Calculated properties

We ran RPBE//rev-vdW-DF2 on the reaction Al(acac)(CH3)* → Al(CH3)* + acac* on Al/Cu-terminated η2-CuAl(001) (axes b < c < a) (acac: acetylacetonate) (remark: this method puts whole depositions too far uphill) and found that its energy change of the surface reaction, each species adsorbed on its own is 0.67 eV.
When an ordered monolayer of the thiol C8H18S (R-SH → RS* + H*, R = octyl, H* on a surface anion) on bare RuO2(110) (3.4 molecules per nm², 2 per cell) is calculated with rev-vdW-DF2 (remark: this kind of calculation missed its lab check; r2SCAN+rVV10's magnetism here may be an artefact; such tilts were far too large; without spin, though the layer may be magnetic), the average angle between the molecular tails and the surface normal is 53 °.
When gaseous GaCl(NH3) (name: amminechlorogallium) is calculated with binary-encounter-Bethe (BEB) theory on Hartree-Fock orbitals with an ωB97M-V threshold (remark: this method missed its lab check), the σ_max (total electron-impact ionization) is 9.77 Å².
When the Y(Al)–Hf(Al) center in wurtzite aluminum nitride (#186) (charge 0, spin 1/2, about C1 symmetry, nucleus: Al with 4 N at 1.86 to 1.90 Å, 3.14 Å from the atom with the most spin) is calculated with DFT-HSE06, the e²qQ/h of ²⁷Al is -3.56 MHz, the asymmetry parameter η is 0.41, the ∫(ρ↑ − ρ↓) dV over the atom's Voronoi cell is 0.005 electrons, the s-orbital spin population in the atom's PAW sphere is 0.002 electrons, the net p-electron spin within the atom's projector augmented-wave sphere is 0.002 electrons and the d contribution to the site's PAW-sphere spin magnetisation is 0.001 electrons.
We ran HSE06 on r2SCAN geometries on a Ga atom (bonded to 4 O; 3.17 Å from the defect) at an O vacancy with two H 3.4 and 5.8 Å away (charge +2; as one H on metal and a hydroxyl; the missing O was bonded to 2 Ga and 1 Zn; the metals nearest to the vacant site are Ga at 1.7 Å, Ga at 2.0 Å, Zn at 2.2 Å, Ga at 3.3 Å and Zn at 3.4 Å) in amorphous Ga-Zn oxide (Ga:Zn = 2:1) (remark: such values missed their lab check; a learned potential made the glass; includes a lasting rearrangement of the glass) and found that its gallium-71 quadrupolar coupling C_Q is -12.2 MHz.
We ran rev-vdW-DF2 on r2SCAN+rVV10 geometries on one Ar atom in amorphous Ga2O3 (at one cell's lowest site, centred 2.62 Å from the nearest atom of the undisturbed glass, closest contact Ar to O 2.85 Å) (remark: not checked against measurements; a learned potential made the glass) and found that its E_sol (vs. free gas, < 0 if bound) is 0.39 eV.
We ran DFT-HSE06 on a Ge vacancy near the interface of SiO2 on relaxed Si0.25Ge0.75(001) (2.1 Å into the Si0.25Ge0.75 from interface 2, at a site bonded to 2 Ge + 2 Si) (remark: one site in one model; shallow levels aren't counted; the carrier is trapped on other atoms nearby) and found that its stable charge state at the VBM of Si0.25Ge0.75 is 0.00 e and its charge state with the lowest formation energy for E_F at the CBM of Si0.25Ge0.75 is -2 e.
We ran optB88-vdW//rev-vdW-DF2 on the reaction SiH3CH3* → SiH2CH3* + H* on Si-terminated C54-TiSi2(111) precovered with 15.4 F per nm² (1.36 nm² cell) (remark: the same calculation in rev-vdW-DF2 missed its lab check on clean surfaces' barriers; the layer has a lower arrangement that the search missed; the surface itself rearranges; counts from the reactant's rearranged layer; the top may be too high, as its layer is in a higher form than the reactant's; may include a further rebuilding of the surface; it binds differently on the clean surface; the clean surface's value is doubtful) and found that its change in transition-state energy from the clean surface, with both energies relative to the gas is 2.02 eV.
We ran TASK on a regular Si atom (as a self-trapping site) near the interface of SiO2 on Si(001) (model 3) (3.4 Å into the amorphous SiO2 from interface 2, at a site bonded to 4 O) (remark: one site in one model; shallow levels aren't counted) and found that its stable charge q for E_V ≤ E_F ≤ E_C of Si is 0.00 e.
When an O atom (bonded to 4 Zn; 3.91 Å from the defect) at interstitial H (charge +1; as a hydroxyl; nearest metals Zn at 2.4 Å, Ga at 2.5 Å, Zn at 2.6 Å, Zn at 2.6 Å and Zn at 2.8 Å) in gallium zinc oxide (amorphous, 1 Ga per 5 Zn) is calculated with HSE06 on r2SCAN geometries (remark: such values missed their lab check; a learned potential made the glass; includes a lasting rearrangement of the glass; the sign means little, as η is near 1), the C_Q(¹⁷O) is -2.42 MHz.
When the dissociation step H2(a) → 2 H(a) over Mo(321) with an adlayer of 1.8 C6H6 per nm² (slab area 1.67 × 10⁻¹⁴ cm² per cell) is calculated with RPBE//rev-vdW-DF2 (remark: not checked against measurements; it may split as it lands), the energy change of the surface reaction, each species adsorbed on its own is -1.19 eV.
When the Ar(i) defect in zirconium nitride (#225) (Ar displaces one N atom and takes its lattice site, in equilibrium with Ar at 1 bar, neglecting compound formation) is calculated with DFT-r2SCAN (remark: not checked against measurements; the small cell strains the interstitial, raising its energy), the log₁₀ c_eq (dissolved Ar atoms per host atom, T = 100 °C) is -177.2, the log₁₀ c_eq (dissolved Ar atoms per host atom, T = 400 °C) is -101.1 and the log₁₀ c_eq (dissolved Ar atoms per host atom, T = 800 °C) is -65.8.